Calculated properties

According to RPBE//rev-vdW-DF2, the reaction RuCp2* + H* → Ru(Cp)* + CpH* on Ru(0001) (remark: the path may rise further; only an estimate, as no saddle converged) has an activation barrier from the separately adsorbed reactants of 0.69 eV.

At the optB88-vdW//rev-vdW-DF2 level, the reaction Ir(CH2CHCH2)* + O* → Ir(CH2CCH2)* + OH* on Ir(111) (remark: the same calculation in rev-vdW-DF2 missed its lab check) shows an activation barrier from the separately adsorbed reactants of 1.81 eV.